DFT-PBEsol run on orthorhombic MnFePd3Ni3 (Pmmm, no. 47) finished: longest Pd bond length in the first coordination shell = 2.696 Å
DFT-r2SCAN run on PdPtSi2 (Pmn21), +2% biaxial strain in the (001) plane finished: longest Pd bond length in the first coordination shell = 2.932 Å, lattice strain Δd/d0 of the (001) planes = -1.905 %
DFT-PBE run on monoclinic PtPdNi2Si4 (Pm, no. 6), +0.75% uniaxial strain along [010] finished: longest Pd bond length in the first coordination shell = 2.824 Å, mean ε_trans = -0.279 %
DFT-r2SCAN run on orthorhombic SrPdGa3 (Cmcm, no. 63), +1% uniaxial strain along [100] finished: longest Pd bond length in the first coordination shell = 2.568 Å, mean ε_trans = -0.292 %